DFT results

hybrid DFT (HSE06) run on Hf2PtNiSi2 (R3m), (11-20) surface, 8.3 Å film (remark: doubtful: it includes the strain energy of another functional's geometry) finished: surface energy = 2.36 J/m²
MACE-MPA-0 (machine-learned potential) run on CNY4 (Imma), (110) slab, 10.0 Å thick finished: surface energy = 0.91 J/m²
PET-MAD-S 1.6 (machine-learned potential) run on SrSn5 (Immm), (010) surface, 10.4 Å film finished: surface energy = 0.59 J/m²
PET-OMAD-S (machine-learned potential) run on Ag3ZnIn3 intermetallic (P63/mmc), (0001) slab, 4.5 Å thick finished: surface energy = 0.80 J/m²
SevenNet-0 (machine-learned potential) run on Au5Cu4 intermetallic (I4/mmm), (001) slab, 7.3 Å thick finished: surface energy = 1.13 J/m²
PET-OMat-S (machine-learned potential) run on potassium holmium sulfide (KHoS2) (R-3m), (11-20) slab, 6.0 Å thick (remark: not the ground state) finished: surface energy = 0.73 J/m²
r²SCAN+D4 run on ordered In1.5Ga0.5NAs (Cm), (010) slab, 7.7 Å thick (remark: doubtful: it includes the strain energy of another functional's geometry) finished: surface energy = 0.79 J/m²
DFT (r2SCAN) run on HfPd2Au6 (C2/m), (001) surface, 12.3 Å film finished: surface energy = 1.13 J/m²